Task: estimate the TM result for Sr3TiFe2O9 [P4/mmm].
Answer: magnetic moment 0.5 μ_B/atom

Task: estimate the r2SCAN+D3(BJ) result for Bi3InSe6 [R-3m] (R-3m site ordering, fraction of unlike pairs = 0%) (remark: doubtful: the cell's symmetry or starting geometry may have kept it from a lower structure).
Answer: ΔE relative to the R3m configuration 5.773 meV per atom

Q: What does DFT (PBEsol) give for LuFeSi [Cmcm] (remark: without LO-TO splitting)?
A: The highest Γ-point phonon frequency is 359 1/cm.

Task: estimate the r2SCAN meta-GGA result for Ge4Sn4S2Te5Se [P2/m] (ε_biax = +3% in the (001) plane, all other strains zero).
Answer: avg. NN distance rNN 2.815 Å, d_min(S–first shell) 2.488 Å and longest S bond length in the first coordination shell 3.113 Å

Task: estimate the DFT (PBEsol) result for spinel cobalt ferrite [Fd-3m] (at p = 3 GPa) (remark: doubtful: two programs disagree under PBEsol).
Answer: magnetic moment 0.7 μ_B/atom
Experiment gives CoFe2O4 (spinel, Fd-3m) at ambient pressure a saturation moment per atom of 0.529 μB.

Q: What does HSE06 hybrid DFT give for Ca4Bi2O [I4/mmm] (+1% uniaxial strain parallel to [100])?
A: The calculated energy band gap is 1.5 eV.

Task: estimate the DFT (PBEsol) result for Sr4Ru2CoNiSi4 [Aem2].
Answer: volume per atom 23 Å³/atom

Task: estimate the DFT (PBEsol) result for BaMg2Si2O7 [C2/c] (-2% uniaxial strain parallel to [100]).
Answer: E_strained − E_unstrained 1.241 meV per atom and axial stress under uniaxial loading (tensile positive) -1.536 GPa

Q: What does r2SCAN meta-GGA give for LaInH6 [R-3m]?
A: The crystal density is 4.933 g/cc, the avg. NN distance rNN is 1.982 Å, the length of lattice vector a is 4.671 Å, the unit-cell parameter c is 13.89 Å and the average distance from the In site to its 6 nearest neighbors is 1.896 Å.

Q: What does r2SCAN meta-GGA give for GaInAl2N4 [C2/m] (-1.5% uniaxial strain parallel to [001])?
A: The E_strained − E_unstrained is 2.794 meV per atom and the axial stress under uniaxial loading (tensile positive) is -6.042 GPa.

Task: estimate the PET-OMAD-S (machine-learned potential) result for BaCaMg4P4 [Cmmm].
Answer: lowest zone-center optical phonon frequency (negative if imaginary) 16.60 1/cm

Task: estimate the HSE06 hybrid DFT result for ZnCdTe2 [P-4m2] (+3% [110] uniaxial strain, lateral dimensions fixed).
Answer: calculated energy band gap 1.6 eV

Q: What does r2SCAN meta-GGA give for La2Rh3Ag [R-3m]?
A: The density of states within about 0.2 eV of the Fermi energy is 0.585 states/eV per atom, the Voigt–Reuss–Hill shear modulus is 30.19 GPa, the E_VRH is 83.84 GPa, the second-order elastic constant C11 is 177.3 GPa, the second-order elastic constant C12 is 91.97 GPa and the second-order elastic constant C13 is 101.5 GPa.

Q: What does r2SCAN meta-GGA give for Pd2GeSi [Pmma]?
A: The volume per atom is 15 Å³/atom.

Task: estimate the LAK result for TiTa2Mo [Immm].
Answer: density of states within about 0.2 eV of the Fermi energy 1.039 states/eV per atom and average band velocity magnitude at EF 3.814 10⁵ m/s

Task: estimate the DFT (PBEsol) result for Mn2Co3Ge [P-3m1].
Answer: density of states within about 0.2 eV of the Fermi energy 0.347 states/eV per atom, spin polarisation near the Fermi level 99.80 % and maximum local spin moment 2.905 Bohr magnetons

Q: What does r2SCAN meta-GGA give for Ta3Nb4C2N5 [R3m] (at p = 12 GPa)?
A: The volume per atom is 11 Å³/atom.

Q: What does evGW0@r2SCAN give for Ag4Ge2S4TeSe [Cm] (+2% equibiaxial strain in (001))?
A: The calculated min. direct gap is 1.385 eV.

Q: What does r2SCAN+rVV10 give for CuAg4 [Immm]?
A: The formation energy from the elements is 0.1 eV/atom.

Task: estimate the DFT-LDA result for C2H4S2 [Pna2_1] (under +0.75% shear between [010] and [100]) (remark: doubtful: the cell may not be fully relaxed).
Answer: electron band mass 2.31 m₀

Task: estimate the HSE06 hybrid DFT result for LaTlSeTe [P-6m2] (-1.6% equibiaxial strain in (0001)).
Answer: length of lattice vector a 4.437 Å, unit-cell parameter c 16.21 Å, crystal density 6.609 g/cc, avg. NN distance rNN 3.169 Å, d_min(Se–first shell) 3.017 Å and longest Se bond length in the first coordination shell 3.400 Å

Task: estimate the DFT-LDA result for CI2OS [P2_1/c].
Answer: calculated energy band gap 1.5 eV

Task: estimate the HSE06 hybrid DFT result for CoPd3 [Cmmm].
Answer: calculated energy band gap 0.0 eV

Q: What does r2SCAN+D3(BJ) give for Ta2WMoSe8 [P-6m2] (-1.6% uniaxial strain parallel to [11-20])?
A: The volume per atom is 21 Å³/atom.

Task: estimate the MVS result for iron antimonate (FeSbO4) [I4_1md] (+2.4% equibiaxial strain in (001)).
Answer: maximum local spin moment 4.139 Bohr magnetons

Task: estimate the PET-OMat-S (machine-learned potential) result for Co2ZnSn4 [R-3m].
Answer: B0 84 GPa

Q: What does r2SCAN-L give for WNb2S3Se3 [P3m1]?
A: The density of states within about 0.2 eV of the Fermi energy is 0.564 states/eV per atom.

Q: What does TM give for Mg2Ni2Si3 [C2/m] (-2% uniaxial strain parallel to [100])?
A: The density of states within about 0.2 eV of the Fermi energy is 0.295 states/eV per atom.

Q: What does PET-OMat-S (machine-learned potential) give for Ga2TeS [P4/mmm] (lattice fixed to that of Al2TeS) (remark: without LO-TO splitting)?
A: The highest Γ-point phonon frequency is 184 1/cm.

Task: estimate the rSCAN result for SnCd2STe2 [P-3m1] (on the lattice of SnGe2STe2).
Answer: calculated energy band gap 0.0 eV

Q: What does DFT (PBEsol) give for Ni2PtSi [Pmma] (remark: doubtful: the cell's symmetry or starting geometry may have kept it from a lower structure)?
A: The formation energy from the elements is -0.4 eV/atom.

Q: What does HSE06 hybrid DFT give for CaZnGe [P63/mmc]?
A: The calculated energy band gap is 0.0 eV.